Simulation summary

Calculations on a Ga-on-Al substitution in α-aluminum trifluoride (best-case growth conditions for incorporation, μ_Ga = 0 eV and μ_Al = -3.87 eV with the elemental standard states as zero) with r2SCAN with HSE06 band edges (remark: not checked against measurements) yield a defect formation energy at the valence band maximum (q = 0) of 0.09 eV and a defect formation energy at the valence band maximum (q = -1) of 9.74 eV.
With r2SCAN with HSE06 band edges, we obtain for a Cu-on-C substitution in 3C-silicon carbide (best-case growth conditions for incorporation, μ_Cu = -0.1 eV and μ_C = -0.59 eV with the elemental standard states as zero) (remark: an unsure finite-size correction; not checked against measurements) a defect formation energy at the valence band maximum (q = +3) of 1.76 eV.
Calculations on a C interstitial in HfO₂ (hafnium dioxide) (Pca2₁) (under the most favourable growth conditions for the dopant, Δμ_C = 0 eV relative to the elemental phase) with r2SCAN with HSE06 band edges (remark: a lower state may be missing; an unsure finite-size correction; not checked against measurements) yield a defect formation energy at the valence band maximum (q = +4) of -5.06 eV.
With r2SCAN with HSE06 band edges + a hydrogenic model with r2SCAN's band mass, we obtain for an As interstitial in corundum-type gallia (under the most favourable growth conditions for the dopant, Δμ_As = 0 eV relative to the elemental phase) (remark: a lower state may be missing; not checked against measurements) a defect formation energy at the valence band maximum (q = 0) of 7.84 eV.
With r2SCAN with HSE06 band edges, we obtain for a Be-on-Ga substitution in ZnInGaO₄ (indium gallium zinc oxide) (R3m) (best-case growth conditions for incorporation, μ_Be = -4.85 eV and μ_Ga = -3.76 eV with the elemental standard states as zero) (remark: not checked against measurements) a defect formation energy at the valence band maximum (q = +1) of 1.73 eV, a defect formation energy at the valence band maximum (q = -1) of 3.44 eV and a formation energy for E_F in the middle of the band gap of 1.93 eV.
Calculations on a Zr-on-B substitution in hexagonal boron nitride (best-case growth conditions for incorporation, μ_Zr = -1.94 eV and μ_B = -0.66 eV with the elemental standard states as zero) with r2SCAN+rVV10 with HSE06 band edges (remark: not converged with the cell's size; not checked against measurements) yield a defect formation energy at the valence band maximum (q = +1) of 2.03 eV, a defect formation energy at the valence band maximum (q = 0) of 5.69 eV, a defect formation energy at the valence band maximum (q = -1) of 10.19 eV, a defect formation energy at the valence band maximum (q = -2) of 15.87 eV and a formation energy for E_F in the middle of the band gap of 4.78 eV.
With r2SCAN+rVV10 with HSE06 band edges, we obtain for a Ge-on-Se substitution in gamma-indium monoselenide (3a site, 3-fold coordinated by In, average neighbour distance 2.65 Å, at the chemical potentials giving the lowest formation energy, μ_Ge = 0 eV and μ_Se = -1.31 eV referenced to the elements) (remark: not checked against measurements) a defect formation energy at the valence band maximum (q = -1) of 2.27 eV, a defect formation energy at the valence band maximum (q = -2) of 3.37 eV and a formation energy for E_F in the middle of the band gap of 1.69 eV.
With r2SCAN+rVV10 with HSE06 band edges, we obtain for Zn on W's site in 2H-WSe2 (P63/mmc) (in the growth that favours it most, with chemical potentials relative to the elements of -1.66 eV for Zn and -1.83 eV for W) (remark: not checked against measurements) a defect formation energy at the valence band maximum (q = +1) of 3.82 eV, a defect formation energy at the valence band maximum (q = 0) of 3.92 eV, a defect formation energy at the valence band maximum (q = -1) of 4.31 eV, a defect formation energy at the valence band maximum (q = -2) of 5.42 eV and a formation energy for E_F in the middle of the band gap of 3.55 eV.
Calculations on a Na interstitial in silicon-I (under the most favourable growth conditions for the dopant, Δμ_Na = -0.14 eV relative to the elemental phase) with r2SCAN with HSE06 band edges (remark: a lower state may be missing; not checked against measurements) yield a defect formation energy at the valence band maximum (q = +1) of 1.09 eV and a formation energy for E_F in the middle of the band gap of 1.66 eV.
Calculations on a S-on-O substitution in ordered Hf₀.₅Zr₀.₅O₂ (P1̄) (chemically ordered alloy, 2i lattice site, neighbour shell of 1 Hf, 2 Zr and 1 O with mean radius 2.20 Å, chemical potential limit most favourable to the defect (S: -0.11 eV, O: -2.95 eV, pure elements taken as zero)) with r2SCAN with HSE06 band edges (remark: not checked against measurements) yield a defect formation energy at the valence band maximum (q = +3) of -2.76 eV, a defect formation energy at the valence band maximum (q = +2) of -1.73 eV, a defect formation energy at the valence band maximum (q = +1) of 0.63 eV, a defect formation energy at the valence band maximum (q = 0) of 2.23 eV and a formation energy for E_F in the middle of the band gap of 2.23 eV.
Calculations on a Si interstitial in zinc-blende indium(III) phosphide (F4̄3m) (under the most favourable growth conditions for the dopant, Δμ_Si = 0 eV relative to the elemental phase) with r2SCAN+rVV10 with HSE06 band edges (remark: a lower state may be missing; not checked against measurements) yield a defect formation energy at the valence band maximum (q = +2) of 1.47 eV, a defect formation energy at the valence band maximum (q = -2) of 7.35 eV and a formation energy for E_F in the middle of the band gap of 2.88 eV.
With r2SCAN with HSE06 band edges, we obtain for O on N's site in Al7BN8 (Cm) (an ordered alloy, on the 2a site with 1 B + 3 Al neighbours at a mean 1.83 Å, in the growth that favours it most, with chemical potentials relative to the elements of -5.16 eV for O and -2.73 eV for N) (remark: a lower state may be missing; the host itself is unstable; the chemical potentials are unsure; not checked against measurements) a defect formation energy at the valence band maximum (q = +1) of -3.12 eV and a formation energy for E_F in the middle of the band gap of -0.58 eV.
With r2SCAN with HSE06 band edges, we obtain for interstitial Mn in MgO (Fm-3m) (in the growth that favours it most, with chemical potentials relative to the elements of 0 eV for Mn) (remark: a lower state may be missing; an unsure finite-size correction; not checked against measurements) a defect formation energy at the valence band maximum (q = +3) of -0.34 eV.
Calculations on Ta on Ge's site in cristobalite-like GeSe2 (I-42d) (in the growth that favours it most, with chemical potentials relative to the elements of -1.97 eV for Ta and -0.06 eV for Ge) with r2SCAN+rVV10 with HSE06 band edges (remark: not checked against measurements) yield a defect formation energy at the valence band maximum (q = +1) of 0.45 eV, a defect formation energy at the valence band maximum (q = 0) of 1.54 eV, a defect formation energy at the valence band maximum (q = -1) of 3.13 eV, a defect formation energy at the valence band maximum (q = -2) of 4.95 eV, a defect formation energy at the valence band maximum (q = -3) of 7.49 eV and a formation energy for E_F in the middle of the band gap of 1.54 eV.
Calculations on a Bi-on-Ga substitution in ordered Ga₀.₁₂₅Al₀.₈₇₅N (Cm) (ordered alloy, at the chemical-potential limit that minimizes the defect formation energy, μ_Bi = 0 eV and μ_Ga = -0.27 eV referenced to the elements) with r2SCAN with HSE06 band edges (remark: the defect may not keep this charge in a larger cell; not checked against measurements) yield a defect formation energy at the valence band maximum (q = -3) of 21.25 eV.
Calculations on interstitial Cu in ferroelectric LiNbO3 (R3c) (in the growth that favours it most, with chemical potentials relative to the elements of 0 eV for Cu) with r2SCAN with HSE06 band edges (remark: a lower state may be missing; not checked against measurements) yield a defect formation energy at the valence band maximum (q = 0) of 2.98 eV.
With r2SCAN with HSE06 band edges, we obtain for a Mg-on-Cd substitution in hawleyite (cadmium(II) sulfide) (best-case growth conditions for incorporation, μ_Mg = -1.74 eV and μ_Cd = 0 eV with the elemental standard states as zero) (remark: not checked against measurements) a defect formation energy at the valence band maximum (q = +2) of 0.70 eV, a defect formation energy at the valence band maximum (q = 0) of 0.08 eV and a formation energy for E_F in the middle of the band gap of 0.08 eV.
With r2SCAN with HSE06 band edges, we obtain for a substitutional Hf impurity in C (carbon) (Fd3̄m) (best-case growth conditions for incorporation, μ_Hf = -2.28 eV and μ_C = 0.12 eV with the elemental standard states as zero) (remark: not converged with the cell's size; not checked against measurements) a defect formation energy at the valence band maximum (q = +1) of 14.82 eV, a defect formation energy at the valence band maximum (q = 0) of 15.55 eV, a defect formation energy at the valence band maximum (q = -1) of 20.48 eV and a formation energy for E_F in the middle of the band gap of 15.55 eV.
Calculations on B on O's site in Dy2O3 (Ia-3) (with chemical potentials relative to the elements of 0 eV for B and 0 eV for O) with r2SCAN with HSE06 band edges (remark: an unsure finite-size correction; the guest's 4f shell is frozen; not checked against measurements) yield a defect formation energy at the valence band maximum (q = +5) of -7.52 eV and a defect formation energy at the valence band maximum (q = +4) of -5.06 eV.
With r2SCAN with HSE06 band edges, we obtain for a P-on-Si substitution in zircon (ZrSiO₄) (best-case growth conditions for incorporation, μ_P = 0 eV and μ_Si = -2.24 eV with the elemental standard states as zero) (remark: not checked against measurements) a defect formation energy at the valence band maximum (q = +1) of -3.96 eV, a defect formation energy at the valence band maximum (q = -1) of 7.31 eV and a formation energy for E_F in the middle of the band gap of -0.73 eV.
With r2SCAN with HSE06 band edges, we obtain for a Zn interstitial in alpha-silicon nitride (under the most favourable growth conditions for the dopant, Δμ_Zn = 0 eV relative to the elemental phase) (remark: a lower state may be missing; not checked against measurements) a defect formation energy at the valence band maximum (q = +2) of -2.33 eV, a defect formation energy at the valence band maximum (q = +1) of 0.42 eV, a defect formation energy at the valence band maximum (q = 0) of 3.90 eV, a defect formation energy at the valence band maximum (q = -1) of 9.50 eV, a defect formation energy at the valence band maximum (q = -2) of 14.96 eV and a formation energy for E_F in the middle of the band gap of 3.48 eV.
Calculations on an Al-on-Ta substitution in orthorhombic tantalum(V) nitride (8f position, 6-fold N coordination at mean distance 2.09 Å, chemical potentials vs the elements: Al -2.24 eV, Ta -1.68 eV) with r2SCAN with HSE06 band edges (remark: not checked against measurements) yield a defect formation energy at the valence band maximum (q = +2) of 1.61 eV, a defect formation energy at the valence band maximum (q = +1) of 2.80 eV, a defect formation energy at the valence band maximum (q = 0) of 4.47 eV, a defect formation energy at the valence band maximum (q = -2) of 5.51 eV and a formation energy for E_F in the middle of the band gap of 3.24 eV.
With r2SCAN+rVV10 with HSE06 band edges, we obtain for a Mn-on-Ga substitution in gallium antimonide-I (best-case growth conditions for incorporation, μ_Mn = -0.38 eV and μ_Ga = -0.19 eV with the elemental standard states as zero) (remark: an unsure finite-size correction; not checked against measurements) a defect formation energy at the valence band maximum (q = 0) of 1.02 eV, a defect formation energy at the valence band maximum (q = -1) of 1.14 eV and a formation energy for E_F in the middle of the band gap of 0.70 eV.
Calculations on As on Zr's site in ZrO2 (Pca21) (in the growth that favours it most, with chemical potentials relative to the elements of -0.72 eV for As and -7.93 eV for Zr) with r2SCAN with HSE06 band edges (remark: not checked against measurements) yield a defect formation energy at the valence band maximum (q = +1) of -1.09 eV, a defect formation energy at the valence band maximum (q = 0) of 1.77 eV, a defect formation energy at the valence band maximum (q = -1) of 3.87 eV and a formation energy for E_F in the middle of the band gap of 1.12 eV.